Computed values

DFT-r2SCAN gives PdPt3Ge2 in Pmc21 a closest Pt–Ge contact distance of 2.40 Å and a closest Pd–Ge contact distance of 2.53 Å.
DFT-r2SCAN predicts that orthorhombic Y2RuAuAl4 in Amm2 has an occupation n_3p per Al atom of 2.2 and an occupied Al 3p band center relative to the Fermi level of -2.89 eV.
DFT-r2SCAN predicts that orthorhombic FeNp2N3 in Immm has a net magnetization of 0.7 μ_B/atom.
DFT-r2SCAN gives Ni2Cu3Al3 in P-62m a width of the hyperbolic frequency range of 0.00 eV and an avg. Im ε_inter for λ from 800 to 2500 nm of 23.
r2SCAN+rVV10 gives monoclinic Y6InSi2Se3 in C2/m an unscreened intraband plasma energy of 2.17 eV, a lowest of the three principal unscreened plasma energies of 1.63 eV, a lowest plasmon energy of 15.17 eV, an α_s (opaque sample) of 56 %, a VLT (10 nm film) of 42 % and a width of the hyperbolic frequency range of 0.00 eV.
r2SCAN+rVV10 gives monoclinic Rb2Tm2ZrS6 in C2/m a closest Zr–S contact distance of 2.59 Å, a closest Tm–S contact distance of 2.69 Å and a closest Rb–S contact distance of 3.28 Å.
DFT-r2SCAN predicts that Ti6WSn in Amm2 (remark: metallic, and in good metals electrons carry most of the heat) has a K/G of 2.66, a longitudinal wave speed c_L of 5.19 km/s, a shear sound velocity of 2.60 km/s, an average sound speed v_avg of 2.91 km/s, a Θ_D of 335 K and a κ_L,min of 0.86 W/mK.
DFT-r2SCAN predicts that tetragonal TiNb2AuN in P4/mmm has an imaginary part of the interband dielectric function at 0.5 eV of 55, an imaginary part of the interband dielectric function at 0.75 eV of 51, an imaginary part of the interband dielectric function at 1 eV of 43, an imaginary part of the interband dielectric function at 1.25 eV of 37, an imaginary part of the interband dielectric function at 1.5 eV of 29 and an imaginary part of the interband dielectric function at 2 eV of 27.
DFT-r2SCAN gives tetragonal YPd2Sb2 in P4/nmm a L* (CIELAB colour) of 78, an a* (CIELAB colour) of -1, a CIELAB yellow-blue coordinate b* of 6 and a CIELAB chroma of 6.
DFT-r2SCAN predicts that monoclinic LaInS3 in P21/m has an average Bader charge of La of 1.93 e, an average Bader charge of In of 1.44 e and an average Bader charge of S of -1.13 e.
r2SCAN+rVV10 predicts that orthorhombic Gd4SiCl6 in Pbam has an average Bader charge of Gd of 1.70 e, an average Bader charge of Si of -2.12 e and an average Bader charge of Cl of -0.78 e.
DFT-r2SCAN gives tetragonal PuPt2Si2 in P4/nmm a V/N of 17 A^3/atom.
DFT-r2SCAN predicts that cubic Ir2CuSn in Fm-3m has an imaginary part of the interband dielectric function at 3 eV of 12 and an imaginary part of the interband dielectric function at 5 eV of 6.6.
r2SCAN+rVV10 predicts that monoclinic Na2AgPaCl8 in P2/m has a ΔE_f of -1.9 eV/atom.
r2SCAN+rVV10 predicts that In4As3P in Pmm2 has a K/G of 2.10, a longitudinal wave speed c_L of 4.35 km/s, a shear sound velocity of 2.35 km/s, an average sound speed v_avg of 2.62 km/s, a Θ_D of 259 K and a κ_L,min of 0.55 W/mK.
DFT-r2SCAN predicts that orthorhombic Ni3Ir in Cmmm has a mean Ni Bader volume of 10.4 Å^3 and a mean Ir Bader volume of 15.6 Å^3.